First-principles data

| Crystal | Symmetry | Case | measured | Theory | Remark | Result |
|---|---|---|---|---|---|---|
| Ga4Se3Te3 | Cm | - | - | r²SCAN+rVV10 | - | computed energy gap 1.1 eV |
| Ir3RhAl6 | #156 | neutral Ir vacancy (site 2 of 3), 30-atom supercell, elemental reference states | - | PET-OMat-S (machine-learned potential) | - | formation energy E_f 1.7 eV |
| La2Ni9Si | #65 | - | - | r²SCAN+rVV10 | - | density of states N(E) averaged over approximately E_F ± 0.4 eV 0.854 states/eV per atom |
| InSiS3 | - | two-dimensional structure | - | v2-sregTM | - | ionization potential (IP) 6.2 eV |
| K3CuC4N4 | #161 | neutral native K interstitial, 48-site supercell | - | HSE06 | - | computed widest DOS gap near the Fermi level E_F 5.264 eV; computed energy of the lowest unoccupied state relative to the highest occupied state 0.000 eV; total magnetization of the cell 1 Bohr magnetons; max. atomic spin moment m_s 0.039 Bohr magnetons |
| Zr2In9 | #164 | Nb-on-Zr substitution, substitution level 1/6 | - | r²SCAN+SOC | - | energy of substitution 1.5 eV |
| PdAl4Si | #166 | (11-20) facet, 8.5-Å-thick slab | - | PBEsol | - | vacuum work function 4.5 eV |
| Ir3PtGa4 | #123 | (110) facet, 10.3-Å-thick slab | - | r2SCAN | - | density of states N(E) averaged over approximately E_F ± 0.2 eV 0.321 states/eV per atom |
| Ti3HfCN3 | Amm2 | neutral C vacancy, 32-atom cell | - | HSEsol | - | density of states N(E) averaged over approximately E_F ± 0.4 eV 0.305 states/eV per atom |
| Al3As2Sb | #31 | Sn-on-Al substitution (next to 4 As), substitution level 1/12 | - | r2SCAN | doubtful | energy of substitution 1.8 eV |
| VCo3 | #221 | As-on-vanadium substitution, substitution level 1/8 | - | optPBE-vdW | doubtful: it includes the strain energy of another functional's geometry | energy of substitution 0.9 eV |
| alpha-copper indium diselenide | - | Ni-on-Cu substitution, substitution level 1/8 | - | r²SCAN+rVV10 | - | total magnetization of the cell 1.074 Bohr magnetons; max. atomic spin moment m_s 0.822 Bohr magnetons |
| RuNi2Al3 | #164 | neutral Al vacancy (next to 5 Ni and 3 Ru), 36-site supercell | - | PBEsol | - | density of states N(E) averaged over approximately E_F ± 0.4 eV 0.493 states/eV per atom |
| TiMnSb | P4/nmm | - | - | PET-OMat-S (machine-learned potential) | - | arithmetic mean of the Voigt and Reuss shear moduli 53.90 GPa; VRH-averaged elastic modulus E 137.7 GPa; elastic stiffness constant C11 185.4 GPa; elastic stiffness constant C12 76.12 GPa; elastic stiffness constant C13 54.83 GPa; elastic stiffness constant C33 184.6 GPa |
| MgFeAlO4 | #74 | neutral Al on the Mg site, 28-atom supercell, elemental reference states | - | PBEsol | - | formation energy E_f -1.2 eV |
| SnGe13C2 | #8 | neutral C vacancy (site 1 of 2), 48-atom supercell, elemental reference states | - | HSE06 | doubtful: it includes the strain energy of another functional's geometry | formation energy E_f -2.0 eV |
| epsilon-iron | - | Ga at a substitutional site, substitution level 1/36 | - | PBEsol+DMFT | - | largest screened d-shell local moment in the paramagnetic phase 1.701 Bohr magnetons; highest instantaneous on-site magnetic moment of the d electrons 2.375 Bohr magnetons |
| Na2Cd2PBi | #8 | - | - | r2SCAN | - | reflectance (589 nm) 36.16 %; refractive index at 589 nm 3.424; extinction coefficient at 589 nm 1.372; refractive index at 193 nm 0.839; extinction coefficient at 193 nm 2.025 |
| Sr2CaCr3Ni3P6 | #22 | - | - | PBEsol | - | average volume per atom 16 Å³/atom |
| Sc4S5Se | #12 | (010) facet, 3.7-Å-thick slab | - | N12-SX | - | CBM depth below vacuum 3.9 eV |
| CsMnBiCl6 | #149 | (11-20) facet, 3.4-Å-thick slab | - | HISS | - | max. atomic spin moment m_s 4.488 Bohr magnetons |
| MgSnP | R-3m | (0001) surface, 9.1 Å film | - | rVV10 | doubtful: the gap is so narrow that the bands may be crossed or inverted | computed energy gap 0.1 eV |
| Li3PS4 | Pmn21 | N substituting for S (site 2 of 3), 1 in 16 | - | MACE-MPA-0 (machine-learned potential) | - | energy of substitution 1.2 eV |
| Ba4Rh2Ag | #122 | In-on-Ag substitution, substitution level 1/4 | - | HSE06 | doubtful | energy of substitution 0.3 eV |
| La2ZrScBiSb | Imm2 | - | - | LDA | - | density of states N(E) averaged over approximately E_F ± 0.4 eV 1.404 states/eV per atom |
| magnesium orthosilicate (Mg2SiO4) | #164 | Fe-on-Si substitution, substitution level 1/6 | undoped Mg2SiO4 (forsterite, olivine, Pnma): band gap 8.8 eV (approximate) | PBEsol | - | computed widest DOS gap near the Fermi level E_F 1.513 eV |
| Na2YTlBr6 | R3 | neutral Y-on-Na antisite (site 2 of 2), 40-atom cell | - | HSE06 | - | computed widest DOS gap near the Fermi level E_F 4.280 eV |
| BaMnAl3 | Pm-3m | K substituting for Ba, 1 in 8 | - | LDA | - | density of states N(E) averaged over approximately E_F ± 0.4 eV 0.446 states/eV per atom |
| Ag2HgSiSe4 | #121 | (100) facet, 8.8-Å-thick slab | - | HSE06 | - | average nearest-neighbour interatomic distance 2.379 Å; slab thickness between the outermost nuclei 9.085 Å; separation of the closest pair of atoms 2.230 Å |
| MgCeSn2 | I-42m | (101) surface, 13.5 Å film | - | PBEsol | - | vacuum work function 3.9 eV |
| NbVO5 | #31 | - | - | rVV10 | - | average volume per atom 13 Å³/atom |
| CsRb3OBr2 | #71 | - | - | vdW-DF-C09 | doubtful: it includes the strain energy of another functional's geometry | mixing energy relative to Rb4OBr2 and Cs4OBr2 in the I4/mmm structure 20.50 meV per atom |